Computed values

## diamond cubic elemental silicon, substitutional Zn impurity next to a C interstitial defect, charge -1, spin 1/2, about C2v symmetry, nucleus: Si with 4 Si at 2.34 to 2.36 Å, 5.2 Å from the atom with the most spin, mean of 4 alike
HSE06 results
remark: a lower, rearranged state exists
Voronoi atomic spin population ρ: 0.013 electrons
s-projected spin magnetization within the atom's PAW sphere: 0.002 electrons
net p-electron spin within the atom's projector augmented-wave sphere: 0.004 electrons